Calculated properties

wurtzite GaN, titanium substitutional on gallium, charge +1, atom: Ga with 4 N at 1.94 to 1.99 Å, 3.2 Å from the defect by DFT (r2SCAN) -> Ga Bader charge q (ground state) 1.62 e, defect-induced change in the Bader charge on gallium 0.01 e
AlN(0001) with three NH2 and one NH3 per four outermost Al atoms, one on each, Ga atom (bonded to 3 C, and to N of the surface) of intact adsorbed GaMe3, coverage 1.00 × 10¹⁴ cm⁻² by r2SCAN on r2SCAN+rVV10 geometries (remark: the slab has an unscreened polarization field) -> ground-state q_Bader(Ga) 1.28 e, Bader charge on Ga in the core-hole state, including the charge of the hole 1.53 e, extra electrons in the adsorbate's Bader volumes with the core hole relative to the ground state (overestimate of charge transfer) 0.18
zinc-blende GaAs, oxygen substitutional on arsenic next to a silicon substitutional on arsenic, charge 0, atom: Ga with 1 Si at 2.34 Å and 2 As at 2.41 to 2.42 Å, 2.3 Å from the defect by DFT (r2SCAN) -> Ga Bader charge q (ground state) 0.41 e, defect-induced change in the Bader charge on gallium -0.26 e
Ge (Fd-3m, cubic), Ga solute atom at an Ge lattice site, coherent TB on (111),, net charge 0, dopant plus its carrier, as at high doping levels by r2SCAN (VASP) -> Q_Bader(Ga), site nearest the fault plane 0.3 e, minimum Ga–Ge separation for the site nearest the fault plane 2.434 Å, distance of the Ga atom from its nominal position when occupying the site nearest the fault plane 0.01 Å, net atomic charge of Ga from Bader analysis, far from the fault 0.3 e, distance from Ga to its nearest Ge neighbor in the bulk-like region far from the fault 2.430 Å, Ga off-site displacement (far from the fault plane) 0.00 Å
amorphous InGaZnO4 surface at a coverage of 6.9 OH per nm², surface Ga atom (bonded to 3 O, and to F of the adsorbate; 1.3 Å below the adsorbate-free surface's top heavy atom) beside reacted F2 (split into F (on Ga and Zn) and F (on Ga)), coverage 0.86 × 10¹⁴ cm⁻² by r2SCAN on r2SCAN+rVV10 geometries (remark: one small patch, and a learned potential made the glass; the surface is metastable, as it has a lower form; other products may be lower) -> ground-state q_Bader(Ga) 1.96 e, Bader charge on Ga in the core-hole state, including the charge of the hole 2.36 e
monoclinic Ga2O3, carbon substitutional on oxygen next to the gallium self-interstitial, net charge +3, Ga and O sites with Ga–O bond lengths of 1.84–1.87 Å (×4) and 1.84–1.94 Å (×3) respectively by DFT (r2SCAN) -> atoms-in-molecules (AIM) charge of one gallium atom 1.0 Å from the defect's center 1.63 e, atoms-in-molecules (AIM) charge of one oxygen atom 1.8 Å from the defect's center -1.28 e, atoms-in-molecules (AIM) charge of one gallium atom 1.9 Å from the defect's center 1.84 e, atoms-in-molecules (AIM) charge of one oxygen atom 2.1 Å from the defect's center -1.29 e, atoms-in-molecules (AIM) charge of one oxygen atom 2.4 Å from the defect's center -1.29 e, atoms-in-molecules (AIM) charge of one gallium atom 2.6 Å from the defect's center 1.72 e
CuAu-I ordered GaInAs2 (P-4m2, tetragonal), arsenic–indium divacancy, In and Ga in alternate (001) planes (the real alloy is mostly random), charge 0, atom: Ga with 3 As at 2.40 to 2.42 Å, 3.1 Å from the defect by DFT (r2SCAN) -> Ga Bader charge q (ground state) 0.62 e, defect-induced change in the Bader charge on gallium -0.06 e
bare Ir(111), Ga atom (bonded to 3 Cl, and to Ir of the surface) of intact adsorbed GaCl3, coverage 0.98 per nm² by r2SCAN on r2SCAN+rVV10 geometries (remark: at best metastable, as a reacted form is lower) -> ground-state q_Bader(Ga) 1.29 e, Bader charge on Ga in the core-hole state, including the charge of the hole 1.37 e, extra electrons in the adsorbate's Bader volumes with the core hole relative to the ground state (overestimate of charge transfer) 0.85
adsorbate-free W(110), Ga atom (in C4H10Ga; bonded to 2 C, and to 4 W of the surface) of reacted GaEt3 (split into C4H10Ga (on W) and C2H5 (on W)), coverage 0.88 × 10¹⁴ cm⁻² by r2SCAN on r2SCAN+rVV10 geometries (remark: other products may be lower) -> ground-state q_Bader(Ga) 0.49 e, Bader charge on Ga in the core-hole state, including the charge of the hole 0.39 e, extra electrons in the adsorbate's Bader volumes with the core hole relative to the ground state (overestimate of charge transfer) 1.02
C (Fd-3m, cubic), Ga_C at the ISF on the (111) plane, defect charge of -1 by r2SCAN (VASP) -> Q_Bader(Ga), site nearest the fault plane 1.3 e, minimum Ga–C separation for the site nearest the fault plane 1.792 Å, distance of the Ga atom from its nominal position when occupying the site nearest the fault plane 0.01 Å, net atomic charge of Ga from Bader analysis, far from the fault 1.3 e, distance from Ga to its nearest C neighbor in the bulk-like region far from the fault 1.780 Å, Ga off-site displacement (far from the fault plane) 0.00 Å
Ga substituted at the Ta position in non-crystalline Ta36Si14N50, averaged over sites by DFT (r2SCAN) (remark: a learned potential made the glass) -> Bader charge of Ga 0.82 e, volume of the Bader basin of Ga 11.9 Å^3, magnetic moment per Ga atom 0.0 μ_B, d_min(Ga–X), X = any neighbouring atom 2.04 Å
α-Al2O3 (R-3c, rhombohedral), gallium substitutional on aluminum next to an oxygen vacancy, charge 0, atom: Ga with 4 O at 1.96 to 2.23 Å, part of the defect by DFT (r2SCAN) -> Ga Bader charge q (ground state) 0.70 e
NiSi (Pnma), Ga migration by the interstitial mechanism, axes b < a < c by DFT (r2SCAN) -> Bader atomic charge of gallium in the transition-state configuration 0.24 e, m_Ga at the TS 0.0 μ_B, V_rel (saddle point) 21.0 Å^3, minimum Ga-Ni distance at the transition state 2.22 Å, minimum Ga-Si distance at the transition state 2.33 Å
Re (P6_3/mmc, hexagonal), Ga_Re at the (0001) I2 stacking fault by DFT (r2SCAN) -> Q_Bader(Ga), site nearest the fault plane 0.24 e, nearest-neighbour distance of Ga at the site closest to the fault plane 2.775 Å, net atomic charge of Ga from Bader analysis, far from the fault 0.16 e, shortest bond length of Ga in the bulk-like region away from the fault 2.751 Å, relaxation volume far from the fault -0.3 Å^3
amorphous SiO2 with 4.1 OH per nm², Ga atom (in a molecule with no bond to the surface; bonded to 3 C) of intact adsorbed GaEt3, coverage 0.69 per nm² by r2SCAN on r2SCAN+rVV10 geometries (remark: one small patch, and a learned potential made the glass; the surface is metastable, as it has a lower form) -> ground-state q_Bader(Ga) 1.27 e, Bader charge on Ga in the core-hole state, including the charge of the hole 1.52 e, extra electrons in the adsorbate's Bader volumes with the core hole relative to the ground state (overestimate of charge transfer) 0.09
extra Ga atom in organosilicate glass (SiCOH), CH2 bridge fraction 25%, charge +3 e, most stable site in each amorphous cell, cell-averaged by DFT (r2SCAN) (remark: the glass is a bond-switching model) -> Bader charge of Ga 1.40 e, total spin magnetic moment 0 μ_B
AlAs (F-43m, cubic), Ga_Al at the ISF on the (111) plane, defect charge of 0 by DFT (r2SCAN) -> Q_Bader(Ga), site nearest the fault plane 0.80 e, nearest-neighbour distance of Ga at the site closest to the fault plane 2.464 Å, net atomic charge of Ga from Bader analysis, far from the fault 0.79 e, shortest bond length of Ga in the bulk-like region away from the fault 2.461 Å, relaxation volume far from the fault -0.2 Å^3
O-precovered Ru(0001) (0.25 ML, hcp sites, 2×2), Ga atom (bonded to 3 C, and to O of the surface) of intact adsorbed GaEt3, coverage 0.99 × 10¹⁴ cm⁻² by r2SCAN on r2SCAN+rVV10 geometries (remark: at best metastable, as a reacted form is lower) -> ground-state q_Bader(Ga) 1.31 e, Bader charge on Ga in the core-hole state, including the charge of the hole 1.57 e, extra electrons in the adsorbate's Bader volumes with the core hole relative to the ground state (overestimate of charge transfer) 0.42
tetragonal GeO2, gallium substitutional on germanium next to an oxygen vacancy, charge +1, atom: Ga with 5 O at 1.83 to 1.93 Å, part of the defect by DFT (r2SCAN) -> Ga Bader charge q (ground state) 1.99 e